crystal; space group; method; lowest photon energy with direct absorption coefficient α_dir ≥ 1 μm⁻¹ [eV]; calculated onset energy in excess of the band gap Eg [eV]; lowest photon energy with direct absorption coefficient α_dir ≥ 10 μm⁻¹ [eV]; direct optical absorption coefficient α at λ = 589 nm [per μm]; theoretical maximum power conversion efficiency of a 0.5 μm thick solar cell from direct absorption [%]
CeVO4F; C2/m, monoclinic; r2SCAN shifted to the HSE06 gap; 3.15; 0.18; 3.25; 0.00; 3.0
C2H10BGa; P212121, orthorhombic; r2SCAN+rVV10 shifted to the HSE06 gap; 6.66; 0.04; 7.16; 0.00; 0.0